- the reaction CH3NCH* → CH3N* + CH* on Si/Ti-terminated Ti5Si3(0001): RPBE//rev-vdW-DF2 (remark: not checked against measurements; the program warned about an electronic state) reaction energy (each species adsorbed separately) -1.05 eV
- fragmentation of the adsorbed aluminum amidinate Al(Me-amd)(C$_2$H$_5$)$_2$ into adsorbed Al(Me-amd)(C$_2$H$_5$) and adsorbed C$_2$H$_5$ on RuAl(110) terminated by a plane of aluminum and ruthenium atoms, Me-amd: N,N'-dimethylacetamidinate: optB88-vdW//rev-vdW-DF2 (remark: this method puts whole depositions too far uphill) reaction energy (each species adsorbed separately) -0.27 eV
- reaction Zr(N(CH3)2)4* + H* → Zr(N(CH3)2)3* + HN(CH3)2* on Al-terminated D023-ZrAl3(110): r²SCAN+rVV10//rev-vdW-DF2 (remark: this method puts whole depositions too far uphill) reaction energy (each species adsorbed separately) -0.53 eV
- Mo(CH$_3$)F$_5$* fragmentation step giving MoF$_5$* + CH$_3$* on an Mo(111) slab: optB88-vdW//rev-vdW-DF2 (remark: this method puts whole depositions too far uphill) reaction energy (each species adsorbed separately) -0.88 eV
- La$_2$O$_3$ in the amorphous state, reaction La-O + H2 → La-H + H-O of one molecule with one La-O bond, for a single typical 2.86 Å bond, target La 8-fold coordinated by O, leaving O 4-fold by La at 92°, 93° and 159° to the bond: PBE0-D3(BJ) on r²SCAN+rVV10 geometries (remark: the same calculation in r2SCAN+rVV10 missed its lab check on reaction energies; a learned potential made the glass; other bonds change too; the search is unsure in glasses with a metal; the molecule falls apart with no barrier) reaction energy (from the free gas and the empty glass, negative if favourable) 0.20 eV
- La$_2$Hf$_2$O$_7$ in the amorphous state, reaction La-O + NH3 → La-NH2 + H-O of one molecule with one La-O bond, for a single typical 2.57 Å bond, target La 6-fold coordinated by O, leaving O 4-fold by La at 97°, 98° and 146° to the bond: r²SCAN+rVV10 (remark: this method missed its lab check on reaction energies; a learned potential made the glass; other bonds change too; the search is unsure in glasses with a metal; the attacked bond doesn't fully break) reaction energy (from the free gas and the empty glass, negative if favourable) 0.81 eV
- CH$_3$CH$_2$OH* → CH$_3$CH$_2$O* + H* on Cp-precovered Rh(111) (1.9 Cp/nm²), slab cell with a surface area of 1.57 nm²: rev-vdW-DF2 (remark: not checked against measurements) reaction energy (each species adsorbed separately) -0.18 eV
- Ge(111), with one H on each top Ge atom, etch step (*Ge)GeBr3 + Br2(g) → *GeBr + GeBr4(g) (Br2 breaking the last Ge-Ge back bond), 1.25 nm² cell: r²SCAN+rVV10 (remark: not checked against measurements) reaction energy (from the separated reactants to the separated products) -1.69 eV
- amorphous La2Si2O7, reaction La-O + NH3 → La-NH2 + H-O of one molecule with one La-O bond, at one 2.64 Å bond picked as typical, with the attacked La bonded to 8 O, and the leaving O to 1 Si and 3 La at angles of 94°, 98° and 113° to the bond: r²SCAN+rVV10 (remark: this method missed its lab check on reaction energies; a learned potential made the glass; other bonds change too; the search is unsure in glasses with a metal; the attacked bond doesn't fully break) reaction energy (from the free gas and the empty glass, negative if favourable) 1.05 eV
- amorphous Y2O3, reaction Y-O + NH3 → Y-NH2 + H-O of one molecule with one Y-O bond, at one 2.33 Å bond picked for a low product, with the attacked Y bonded to 7 O, and the leaving O to 4 Y at angles of 103°, 132° and 139° to the bond: rev-vdW-DF2 on r²SCAN+rVV10 geometries (remark: the same calculation in r2SCAN+rVV10 missed its lab check on reaction energies; a learned potential made the glass; other bonds change too; the search is unsure in glasses with a metal; includes a lasting rearrangement of the glass) reaction energy (from the free gas and the empty glass, negative if favourable) -0.38 eV
- amorphous In2O3, reaction In-O + HCl → In-Cl + H-O of one molecule with one In-O bond, at one 2.21 Å bond picked for a low transition state, with the attacked In bonded to 5 O, and the leaving O to 4 In at angles of 91°, 97° and 155° to the bond: r²SCAN on r²SCAN+rVV10 geometries (remark: the same calculation in r2SCAN+rVV10 missed its lab check on reaction energies; a learned potential made the glass; other bonds change too; the search is unsure in glasses with a metal; the molecule falls apart with no barrier; includes a lasting rearrangement of the glass) reaction energy (from the free gas and the empty glass, negative if favourable) 0.23 eV
- fragmentation of surface-bound Ni(cyclo[C(CHCH$_3$)CHCHCHCH]) into Ni and cyclo[C(CHCH$_3$)CHCHCHCH] adsorbates on aluminum-terminated Ni$_2$Al$_3$(10-11): RPBE//rev-vdW-DF2 (remark: this method puts whole depositions too far uphill) reaction energy (each species adsorbed separately) 0.71 eV
- the reaction Hf(NH2)CpCl2* → HfCpCl2* + NH2* on Hf/N-terminated HfN(100): r²SCAN+rVV10//rev-vdW-DF2 (remark: this method puts whole depositions too far uphill) reaction energy (each species adsorbed separately) 0.68 eV
- the reaction CO* → C* + O* on Ir(211) precovered with 9.1 CO per nm², 1.09 nm² cell: rev-vdW-DF2 (remark: not checked against measurements) reaction energy (each species adsorbed separately) 1.63 eV
- dissociation of adsorbed CH$_2$C into CHC* and H* on Al-terminated NiAl(100): rev-vdW-DF2 (remark: not checked against measurements) reaction energy (each species adsorbed separately) -0.05 eV
- dissociation of adsorbed SiH$_3$CH$_3$ into adsorbed CH$_3$ and SiH$_3$ on Si-terminated Mo$_3$Si(110) with 8.9 preadsorbed Cl atoms per nm², slab cell with a surface area of 1.35 nm²: optB88-vdW//rev-vdW-DF2 (remark: not checked against measurements; the layer rearranges into a higher form than its reference, and a lower one may exist) reaction energy (each species adsorbed separately) 1.80 eV
- SiH$_3$CH$_3$* dissociation to SiH$_2$CH$_3$* + H* over Si-precovered, Si-terminated NbSi$_2$(10-12) (13.7 adatoms/nm²), slab cell with a surface area of 1.53 nm²: optB88-vdW//rev-vdW-DF2 (remark: not checked against measurements; the layer has a lower arrangement that the search missed) reaction energy (each species adsorbed separately) -0.89 eV
- CCCC(CF$_2$)O* → CCCC(CF)O* + F* on η2-CuAl(001) (Al/Cu-terminated, axis convention b < c < a): rev-vdW-DF2 (remark: not checked against measurements; the surface itself rearranges) reaction energy (each species adsorbed separately) -1.60 eV
- Si$_2$H$_6$* + F* → SiH$_3$SiH$_2$* + HF* on Ru(0001) (11.8 F/nm² precoverage), slab cell with a surface area of 1.02 nm²: RPBE//rev-vdW-DF2 (remark: not checked against measurements; it may split as it lands; an adsorbed state may be short-lived) reaction energy (each species adsorbed separately) -1.22 eV
- hydroxylated monoclinic HfO2(-111), with 2.3 terminal OH and 2.3 bridging OH per nm², reaction O-H* + WF6 → O-WF5* + HF (first ligand exchange), 1.31 nm² cell: ωB97M-V//r²SCAN+rVV10 (remark: not checked against measurements; a surface atom is also pulled from its site; other bonds change too) reaction energy (from the separated reactants to the separated products) -2.36 eV
- (2×1) Si$_{0.5}$Ge$_{0.5}$(100) with one chlorine atom chemisorbed on each atom of the surface dimers, etch step (*Ge)(*Si)(*SiCl)GeCl + H(g) → (*Si)(*SiCl)GeHCl + *Ge• (H• breaking the Ge-Ge back bond), at a site with one Ge that starts bonded to Cl at 2.16, Si at 2.40, Si at 2.47 and Ge at 2.44 Å, whose 2.44 Å bond breaks, 1.22 nm² cell: RPBE//r²SCAN+rVV10 (remark: not checked against measurements; one random arrangement of the alloy) reaction energy (from the separated reactants to the product) -0.65 eV
- bare Pt(111) facet, reaction WCl4* → WCl3* + Cl* (further dissociation; following WCl5 → WCl4* + Cl*; the grafted W is bonded to three Pt of the surface), in-plane supercell area 1.07 nm²: r²SCAN+rVV10 (remark: not checked against measurements; its electronic state is in doubt) reaction energy -0.08 eV
- α-cristobalite SiO$_2$(101) slab with 4.9 single Si–OH groups per square nanometer of surface, reaction O-Ga(NMe2)2* + NH3 → O-Ga(NH2)(NMe2)* + HNMe2 (co-reactant's ligand exchange; following O-H* + Ga(NMe2)3 → O-Ga(NMe2)2* + HNMe2; the grafted Ga is bonded to one O and one OH of the surface), A$_{cell}$ = 1.63 nm²: HSE06-D3(BJ)//r²SCAN+rVV10 with a CCSD(T) cluster correction (remark: not checked against measurements) reaction energy (from the separated reactants to the separated products) 0.58 eV, reaction energy (from the separated reactants to the adsorbed products, before desorption) -0.88 eV, desorption energy of the gaseous product 1.46 eV
- the reaction SiCl2CH2CHCH2* → CH2CHCH2* + SiCl2* on Ni/Si-terminated NiSi(010) (axes b < a < c): optB88-vdW//rev-vdW-DF2 (remark: not checked against measurements) reaction energy (each species adsorbed separately) 0.21 eV
- amorphous Zr2Al2O7, reaction Zr-O + NH3 → Zr-NH2 + H-O of one molecule with one Zr-O bond, at one 2.17 Å bond picked as typical, with the attacked Zr bonded to 8 O, and the leaving O to 1 Al and 2 Zr at angles of 97° and 112° to the bond: PBE0-D3(BJ) on r²SCAN+rVV10 geometries (remark: the same calculation in r2SCAN+rVV10 missed its lab check on reaction energies; a learned potential made the glass; other bonds change too; the search is unsure in glasses with a metal; the attacked bond doesn't fully break) reaction energy (from the free gas and the empty glass, negative if favourable) 2.38 eV
- amorphous InGaZnO4, reaction Ga-O + H2O → Ga-OH + H-O of one molecule with one Ga-O bond, mean over 3 typical bonds: rev-vdW-DF2 on r²SCAN+rVV10 geometries (remark: the same calculation in r2SCAN+rVV10 missed its lab check on reaction energies; a learned potential made the glass; the search is unsure in glasses with a metal; many such bonds gave no path; at some sites the attacked bond doesn't fully break; at some sites it includes a lasting rearrangement of the glass) reaction energy (from the free gas and the empty glass, negative if favourable) 0.82 eV
- bond scission in adsorbed SiH$_3$OCH(CH$_3$)$_2$ yielding SiH$_2$OCH(CH$_3$)$_2$* + H* on the Si/Ti-terminated (131) plane of the C54 polymorph of TiSi$_2$ (Miller indices for a < b < c): optB88-vdW//rev-vdW-DF2 (remark: not checked against measurements) reaction energy (each species adsorbed separately) -0.49 eV
- the reaction H2* → 2 H* on Al/Cu-terminated θ-CuAl2(101): rev-vdW-DF2 (remark: not checked against measurements) reaction energy (each species adsorbed separately) -0.45 eV
- adsorbate-free anatase TiO$_2$(001), etch step *TiCl + HCl(g) → *TiCl-Cl + H (on 1 O) (HCl splitting its H-Cl bond; once the site has reacted with 1 HCl), 1.28 nm² slab cell: r²SCAN+rVV10 (remark: not checked against measurements; other bonds change too; the product isn't quite the equation's; the surface is metastable, as it has a lower form) reaction energy (from the separated reactants to the product) -0.76 eV
- the reaction MoI4* + H* → MoI3* + HI* on Si-terminated hexagonal MoSi2(10-11): r²SCAN+rVV10//rev-vdW-DF2 (remark: this method puts whole depositions too far uphill; the surface itself rearranges) reaction energy (each species adsorbed separately) 1.27 eV
- Si(111) capped by a monolayer of H, one on each topmost Si, etch step (*Si)2Si(OH)2 + OH(g) → (*Si)Si(OH)3 + *Si• (OH• breaking the Si-Si back bond; once the site has reacted with 1 H2O), 1.15 nm² slab cell: HSE06-D3(BJ)//r²SCAN+rVV10 (remark: not checked against measurements; the path was followed in a higher electronic state) reaction energy (from the separated reactants to the product) -2.76 eV
- CCHC* decomposition to CHC* + C* on Si-terminated HfSi (210) (axes ordered b < c < a): RPBE//rev-vdW-DF2 (remark: not checked against measurements; the surface itself rearranges) reaction energy (each species adsorbed separately) 1.03 eV